Simulation summary

| Crystal | Space group | System | Theory | Remark | Result |
|---|---|---|---|---|---|
| Ta2BS | P63/mmc | (0001) surface | RPBE | - | RPBE molecular adsorption energy of N₂ -0.18 eV |
| InPdSb | P4₂/mmc, No. 131 | - | r²SCAN | - | cell volume per atom 22.8 Å3/atom |
| Al₄ZrC₄ | P-3m1, No. 164 | H as a dilute alloying solute | r²SCAN | - | E_sol(H_C) 0.14 eV; E_sol(H_C) at the solubility limit 0.46 eV; change in supercell volume on replacing one carbon atom with hydrogen 1.3 Å^3 |
| Ti3N2 | R-3c | - | GGA-PBEsol | - | bulk modulus 244 GPa |
| Co₂(HPO₂S)(HPO₃)·2H₂O | Pca2₁, No. 29 | - | r²SCAN+rVV10 | - | interlayer sliding barrier 13.18 meV/Å²; sliding barrier ΔE_slide (larger value if there are two inequivalent gaps) 13.18 meV/Å² |
| Sn₂O₃ | R-3, No. 148 | - | rev-vdW-DF2 | - | density ρ 5.46 g/cm³; decomposition energy (negative if stable) 43 meV per atom |
| Al₄Nb₂Tm | I4/mmm, No. 139 | - | r²SCAN+rVV10 | 4f moments left out | net magnetization 0.00 μB per atom |
| layered perovskite TiLaNaO₄ | - | - | r²SCAN | - | rigidity modulus 55 GPa; modulus of elasticity 144 GPa |